First-principles data

compound & space group & case & observed & theory & remark & result \\
\hline
Ni$_6$Au$_2$Sn$_4$BiSb & P1, No. 1 & - & - & LDA & - & density of states within about 0.4 eV of the Fermi level 0.522 states/eV per atom \\
Ca$_2$PtAs$_2$(110) surface & C2/m, No. 12 & 7.9 Å thick film & - & r²SCAN+SOC & doubtful: it includes the strain energy of another functional's geometry & surface energy 0.99 J/m2 \\
Ag$_2$SO$_3$(001) surface & P2$_1$/c, No. 14 & 9.4 Å thick film & - & HSE06 & - & ionization energy 6.68 eV \\
Mg$_4$RhPd$_2$Au(11$\bar{2}$0) surface & R$\bar{3}$m, No. 166 & 11.1 Å thick film & - & PBEsol & - & density of states within about 0.2 eV of the Fermi level 0.372 states/eV per atom \\
Cu8In3Sn & P3m1 & neutral In vacancy (next to 12 Cu, 1 In and 3 Sn), 36-atom cell, from the pure elements & - & r²SCAN+D3(BJ)-ATM & - & formation energy 0.32 eV \\
RhPt$_5$(110) surface & P4/mmm, No. 123 & 3.9 Å thick film & - & PBEsol & doubtful & density of states within about 0.2 eV of the Fermi level 1.648 states/eV per atom \\
NbW$_3$S$_8$ & Pm, No. 6 & bismuth at the sulfur position (site 7 of 8), 1/32 substitution & - & rVV10 & - & density of states within about 0.4 eV of the Fermi level 0.290 states/eV per atom \\
WMo3ReS10 & Cm & - & - & BEEF-vdW & - & density of states within about 0.4 eV of the Fermi level 0.427 states/eV per atom \\
ZrCo$_2$Ni$_4$ & - & (101)-oriented film, ≈11-Å-thick layer with the outermost Ni substituted by Pd, indices in the ordered crystal's lattice basis & - & PBEsol & - & mean distance to the nearest neighbour 2.354 Å; height between the outermost atoms 9.948 Å; distance from a replaced site to the nearest atom of the rest of the film 2.407 Å \\
LaZnPS(11$\bar{2}$0) surface & R$\bar{3}$m, No. 166 & 6.5 Å thick film & - & HISS & - & calculated band gap 2.14 eV \\
SrCuBi & P6$_3$/mmc, No. 194 & cobalt at the copper position, 1/8 substitution & - & vdW-DF2 & - & substitution energy 1.14 eV \\
MoRh$_3$Zn$_2$ & P4/mmm, No. 123 & - & - & optB88-vdW & - & calculated band gap 0.00 eV \\
CuGeO$_3$ & P2$_1$/c, No. 14 & - & CuGeO3 (Pmma): density 5.11 g/cm³ & HSE06 & - & lattice constant a 4.869 Å; lattice constant b 6.767 Å; lattice constant c 6.228 Å; density 5.973 g/cm³; mean distance to the nearest neighbour 1.828 Å; β of the conventional cell 93.49 ° \\
Rb$_2$SeF$_4$Br$_2$ & I4/mmm, No. 139 & cesium at the rubidium position, 1/8 substitution & - & mBEEF & doubtful: it includes the strain energy of another functional's geometry & substitution energy 0.00 eV \\
Sc$_4$RhPd$_2$Ga & R$\bar{3}$m, No. 166 & indium at the gallium position, 1/4 substitution & - & r2SCAN & - & lattice constant a 4.671 Å; lattice constant c 22.90 Å; mean distance from the doped site to its 14 nearest neighbours 3.087 Å; change in volume per atom 1.208 % \\
GeSb2Te4 & Pbam & sheet, 2 layers & - & r²SCAN+rVV10 & - & mean distance to the nearest neighbour 2.832 Å; height between the outermost atoms 12.68 Å; mean spacing of the layers 7.047 Å \\
Ba$_4$BiI$_5$ & Immm, No. 71 & - & - & PBEsol & - & bulk modulus 18 GPa \\
NbTi2C3 & P-3m1 & (10-10) surface, 8.0 Å film & - & HSE12 & - & density of states within about 0.2 eV of the Fermi level 0.178 states/eV per atom \\
ScZrN & P3m1, No. 156 & phosphorus at the nitrogen position, 1/9 substitution & - & HISS & - & density of states within about 0.4 eV of the Fermi level 0.459 states/eV per atom \\
NaH$_2$S$_2$O$_4$ & C2, No. 5 & bromine at the sulfur position (3-fold site), 1/8 substitution & - & LDA & - & net spin moment of the cell 1 μB; largest spin moment on one atom 0.511 μB \\
SrTa$_2$Nb$_2$O$_6$ & P4/mmm, No. 123 & neutral oxygen vacancy (4-fold site), 33-atom simulation cell & - & r²SCAN-L & - & density of states within about 0.4 eV of the Fermi level 0.326 states/eV per atom \\
ordered CoGe$_{0.2}$Si$_{0.8}$(110) surface & P4/m, No. 83 & 13.6 Å thick film & - & LDA & doubtful: it includes the strain energy of another functional's geometry & surface energy 1.58 J/m2 \\
TiCu$_3$(10$\bar{1}$0) surface & P6$_3$/mmc, No. 194 & 9.2 Å thick film & - & optB86b-vdW & doubtful: it includes the strain energy of another functional's geometry & surface energy 1.79 J/m2 \\
SrRh2As2 & I4/mmm & (101) surface, 11.4 Å film & - & r²SCAN+SOC & - & work function 4.26 eV \\